TPSS gives Hf<sub>2</sub>SiO (R-3m) a computed band-gap energy of 0.0 eV.
DFT (PBE) predicts that ordered Cd<sub>0.5</sub>Hg<sub>0.5</sub>S (F-43m) has a computed band-gap energy of 0.2 eV.